According to PET-OMat-S (machine-learned potential), TaMo2B2 (P4/mbm) (+1.6% biaxial strain in the (001) plane) has an energy relative to the unstrained cell of 9.052 meV/atom and a mean in-plane stress, positive in tension of 7.232 GPa.

According to PET-OMat-S (machine-learned potential), CsHgScCl6 (P312) has an elastic constant C44 of 4.52 GPa, a Poisson's ratio (Hill average) of 0.379, a longitudinal speed of sound in a polycrystal of 2.496 km/s, a transverse speed of sound in a polycrystal of 1.102 km/s and an elastic Debye temperature of 113.0 K.

At the DFT-PBEsol level, BaSiP2O8 (C2/m) shows a computed smallest direct gap of 5.583 eV.

At the DFT-PBEsol level, Ba3TaTi2O9 (P-3m1) shows a formation energy of -3.19 eV/atom.